Calculated properties

Ge4InBi3Te10 (space group Pm)
functional: PET-MAD-S 1.6 (machine-learned potential)
V/N: 32.9 Å^3/atom

Li$_{2}$NbBiO$_{6}$ (space group R3), uniaxially strained by +2% along [0001], zero transverse strain
functional: DFT (PBE)
orientationally averaged effective hole mass (harmonic average): 1.981 mₑ
strain-induced change in total energy: 1.349 meV atom⁻¹
axial stress under uniaxial loading (tensile positive): 1.701 GPa

trigonal kalsilite (KAlSiO$_{4}$)
functional: HSE06@PBE
calculated VBM–CBM gap: 6.32 eV

layered LiCoO2 (space group R-3m), +3% uniaxial strain along [0001]
functional: DFT (PBEsol)
remark: doubtful
static dielectric constant ε$_{0}$: 17.4

Zn$_{8}$S$_{5}$Se$_{3}$ (space group P3m1)
functional: r2SCAN meta-GGA
lattice parameter a: 3.879 Å
unit cell dimension c: 25.43 Å
theoretical density: 4.611 g/cm^3
average nearest-neighbor distance: 2.357 Å
shortest Zn nearest-neighbour distance: 2.326 Å
maximum distance from Zn to its first-shell neighbors: 2.458 Å

Fe5CoNi4 (space group C2/m), +2.25% shear strain between [010] and [001]
functional: DFT (PBE)
net magnetic moment μ: 1.70 μB/atom

Sr$_{2}$ZrNbO$_{6}$ (space group P4/mmm)
functional: SevenNet-l3i5 (machine-learned potential)
B$_{0}$: 155 GPa

MgZnO$_{2}$ (space group P3m1), +2% biaxial strain parallel to (0001)
functional: DFT (PBE)
ε$_{⊥}$ (normal to the (0001) plane): -2.201 %

alpha-Fe2O3 (space group R-3c), +4.5% biaxial strain in the (0001) plane, other dimensions held
functional: DFT (PBE)
strain-induced change in total energy: 43.87 meV atom⁻¹
mean in-plane stress σ$_{∥}$ (positive = tensile): 14.39 GPa

Sn$_{2}$Si$_{3}$C$_{5}$ (space group R3m)
functional: DFT-LDA
density of states within about 0.2 eV of the Fermi energy: 0.143 states/eV per atom

TaWO4 (space group Cmmm), -1% biaxial strain in the (001) plane
functional: DFT (PBE)
lattice parameter a: 6.984 Å
cell length b: 7.027 Å
unit cell dimension c: 2.813 Å
theoretical density: 10.32 g/cm^3
average nearest-neighbor distance: 1.997 Å
shortest Ta nearest-neighbour distance: 2.017 Å

Fe$_{2}$NiB$_{3}$ (space group Cmcm), -3% biaxial strain parallel to (001)
functional: DFT (PBE)
calculated VBM–CBM gap: 0.00 eV